B on C's site near the interface of SiO2 on the polar faces of 4H-SiC, 1.3 Å into the 4H-SiC from interface 1, the Si face, (0001), of 4H-SiC against SiO2; HSE06 (remark: one site in one model; this method missed its lab check); E$_t$ − E$_v$ (0/-1), 4H-SiC: 0.67 eV